r2SCAN gives ScZr2Au6 (C2/m) a plasma frequency of 3.29 eV, a rms Fermi velocity of 4.65 ×10⁵ m/s, a resistivity times mean free path of 22.6 ×10⁻¹⁶ Ω m², a lowest plasma frequency of 3.00 eV, a highest plasma frequency of 3.79 eV and a resistivity times mean free path along best axis of 16.3 ×10⁻¹⁶ Ω m².
r2SCAN gives Ni2GaAl2 (P-3m1) a plasma frequency of 5.42 eV, a rms Fermi velocity of 7.80 ×10⁵ m/s, a resistivity times mean free path of 13.9 ×10⁻¹⁶ Ω m², a lowest plasma frequency of 4.20 eV, a highest plasma frequency of 5.94 eV and a resistivity times mean free path along best axis of 11.6 ×10⁻¹⁶ Ω m².
r2SCAN gives Mg8CoSn2 (C2/m) a plasma frequency of 2.79 eV, a rms Fermi velocity of 4.03 ×10⁵ m/s, a resistivity times mean free path of 28.8 ×10⁻¹⁶ Ω m², a lowest plasma frequency of 2.49 eV, a highest plasma frequency of 2.97 eV and a resistivity times mean free path along best axis of 25.0 ×10⁻¹⁶ Ω m².
r2SCAN predicts that Ti4GeAsN2 (P-6m2) has a plasma frequency of 4.11 eV, a rms Fermi velocity of 4.40 ×10⁵ m/s, a resistivity times mean free path of 14.4 ×10⁻¹⁶ Ω m², a lowest plasma frequency of 2.85 eV, a highest plasma frequency of 4.62 eV and a resistivity times mean free path along best axis of 11.4 ×10⁻¹⁶ Ω m².
r2SCAN predicts that Co4Pd3 (I4/mmm) has a plasma frequency of 6.45 eV, a rms Fermi velocity of 5.11 ×10⁵ m/s, a resistivity times mean free path of 7.56 ×10⁻¹⁶ Ω m², a lowest plasma frequency of 5.54 eV, a highest plasma frequency of 6.86 eV and a resistivity times mean free path along best axis of 6.28 ×10⁻¹⁶ Ω m².
r2SCAN gives MgIr2In4 (R-3m) a plasma frequency of 4.82 eV, a rms Fermi velocity of 6.79 ×10⁵ m/s, a resistivity times mean free path of 15.4 ×10⁻¹⁶ Ω m², a lowest plasma frequency of 3.82 eV, a highest plasma frequency of 5.25 eV and a resistivity times mean free path along best axis of 13.8 ×10⁻¹⁶ Ω m².
r2SCAN gives ScNi4Si (Cmmm) a plasma frequency of 4.55 eV, a rms Fermi velocity of 4.07 ×10⁵ m/s, a resistivity times mean free path of 10.3 ×10⁻¹⁶ Ω m², a lowest plasma frequency of 4.10 eV, a highest plasma frequency of 5.03 eV and a resistivity times mean free path along best axis of 9.10 ×10⁻¹⁶ Ω m².
r2SCAN gives W4Fe3 (P6/mmm) a plasma frequency of 3.21 eV, a rms Fermi velocity of 2.33 ×10⁵ m/s, a resistivity times mean free path of 13.6 ×10⁻¹⁶ Ω m², a lowest plasma frequency of 3.19 eV, a highest plasma frequency of 3.22 eV and a resistivity times mean free path along best axis of 12.3 ×10⁻¹⁶ Ω m².
r²SCAN+rVV10 predicts that AuSbPo (C2/c) has a plasma frequency of 0.66 eV, a rms Fermi velocity of 3.48 ×10⁵ m/s, a resistivity times mean free path of 460 ×10⁻¹⁶ Ω m², a lowest plasma frequency of 0.52 eV, a highest plasma frequency of 0.86 eV and a resistivity times mean free path along best axis of 260 ×10⁻¹⁶ Ω m².
r2SCAN gives Sc2MoRu5B2 (P4/mbm) a plasma frequency of 3.58 eV, a rms Fermi velocity of 3.32 ×10⁵ m/s, a resistivity times mean free path of 14.0 ×10⁻¹⁶ Ω m², a lowest plasma frequency of 2.58 eV, a highest plasma frequency of 5.01 eV and a resistivity times mean free path along best axis of 7.59 ×10⁻¹⁶ Ω m².
r²SCAN+rVV10 predicts that Ba2NiCu2 (R-3m) has a plasma frequency of 3.00 eV, a rms Fermi velocity of 2.80 ×10⁵ m/s, a resistivity times mean free path of 19.1 ×10⁻¹⁶ Ω m², a lowest plasma frequency of 2.52 eV, a highest plasma frequency of 3.21 eV and a resistivity times mean free path along best axis of 16.9 ×10⁻¹⁶ Ω m².
r2SCAN predicts that CaCo2ZnGe2 (P-3m1) has a plasma frequency of 4.36 eV, a rms Fermi velocity of 5.72 ×10⁵ m/s, a resistivity times mean free path of 15.5 ×10⁻¹⁶ Ω m², a lowest plasma frequency of 2.30 eV, a highest plasma frequency of 5.09 eV and a resistivity times mean free path along best axis of 11.4 ×10⁻¹⁶ Ω m².
r2SCAN gives Ag2Al3 (P-1) a plasma frequency of 7.31 eV, a rms Fermi velocity of 10.3 ×10⁵ m/s, a resistivity times mean free path of 9.91 ×10⁻¹⁶ Ω m², a lowest plasma frequency of 6.93 eV, a highest plasma frequency of 7.94 eV and a resistivity times mean free path along best axis of 8.61 ×10⁻¹⁶ Ω m².
r²SCAN+rVV10 predicts that Ni2AsS2 (P63/mmc) has a plasma frequency of 3.25 eV, a rms Fermi velocity of 4.24 ×10⁵ m/s, a resistivity times mean free path of 20.5 ×10⁻¹⁶ Ω m², a lowest plasma frequency of 2.53 eV, a highest plasma frequency of 3.55 eV and a resistivity times mean free path along best axis of 16.7 ×10⁻¹⁶ Ω m².
r2SCAN gives CaRhGa5 (P4/mmm) a plasma frequency of 5.14 eV, a rms Fermi velocity of 8.09 ×10⁵ m/s, a resistivity times mean free path of 15.9 ×10⁻¹⁶ Ω m², a lowest plasma frequency of 4.80 eV, a highest plasma frequency of 5.30 eV and a resistivity times mean free path along best axis of 14.5 ×10⁻¹⁶ Ω m².
r2SCAN predicts that Co2Ge3 (C2/c) has a plasma frequency of 1.15 eV, a rms Fermi velocity of 1.61 ×10⁵ m/s, a resistivity times mean free path of 76.8 ×10⁻¹⁶ Ω m², a lowest plasma frequency of 1.00 eV, a highest plasma frequency of 1.25 eV and a resistivity times mean free path along best axis of 67.8 ×10⁻¹⁶ Ω m².
r2SCAN predicts that Nd3Ni6Si2 (Im-3m) has a plasma frequency of 1.37 eV, a rms Fermi velocity of 1.92 ×10⁵ m/s and a resistivity times mean free path of 58.4 ×10⁻¹⁶ Ω m².
r2SCAN gives Ba3SrSn12 (Pmm2) a plasma frequency of 4.87 eV, a rms Fermi velocity of 8.57 ×10⁵ m/s, a resistivity times mean free path of 20.0 ×10⁻¹⁶ Ω m², a lowest plasma frequency of 2.26 eV, a highest plasma frequency of 7.75 eV and a resistivity times mean free path along best axis of 8.62 ×10⁻¹⁶ Ω m².
r2SCAN gives La2AgSn2 (P4/mbm) a plasma frequency of 3.12 eV, a rms Fermi velocity of 4.28 ×10⁵ m/s, a resistivity times mean free path of 23.1 ×10⁻¹⁶ Ω m², a lowest plasma frequency of 2.71 eV, a highest plasma frequency of 3.30 eV and a resistivity times mean free path along best axis of 21.8 ×10⁻¹⁶ Ω m².
r2SCAN predicts that La3Ir4Zn4 (Immm) has a plasma frequency of 3.12 eV, a rms Fermi velocity of 4.46 ×10⁵ m/s, a resistivity times mean free path of 24.1 ×10⁻¹⁶ Ω m², a lowest plasma frequency of 2.41 eV, a highest plasma frequency of 3.58 eV and a resistivity times mean free path along best axis of 18.8 ×10⁻¹⁶ Ω m².
r2SCAN predicts that Ag2Pt3Se8 (C2/m) has a plasma frequency of 1.62 eV, a rms Fermi velocity of 2.38 ×10⁵ m/s, a resistivity times mean free path of 48.3 ×10⁻¹⁶ Ω m², a lowest plasma frequency of 1.00 eV, a highest plasma frequency of 1.90 eV and a resistivity times mean free path along best axis of 35.8 ×10⁻¹⁶ Ω m².
r2SCAN predicts that V6CrSi (Pm-3) has a plasma frequency of 2.19 eV, a rms Fermi velocity of 2.17 ×10⁵ m/s, a resistivity times mean free path of 24.6 ×10⁻¹⁶ Ω m² and a spin polarisation of current of 50 %.
r2SCAN gives Ba2Zn6Ge3 (P-62m) a plasma frequency of 2.66 eV, a rms Fermi velocity of 5.09 ×10⁵ m/s, a resistivity times mean free path of 36.3 ×10⁻¹⁶ Ω m², a lowest plasma frequency of 1.83 eV, a highest plasma frequency of 3.82 eV and a resistivity times mean free path along best axis of 17.5 ×10⁻¹⁶ Ω m².
r2SCAN gives Ti2CrSi2 (P4/mbm) a plasma frequency of 2.64 eV, a rms Fermi velocity of 2.94 ×10⁵ m/s, a resistivity times mean free path of 22.1 ×10⁻¹⁶ Ω m², a lowest plasma frequency of 2.52 eV, a highest plasma frequency of 2.86 eV and a resistivity times mean free path along best axis of 18.8 ×10⁻¹⁶ Ω m².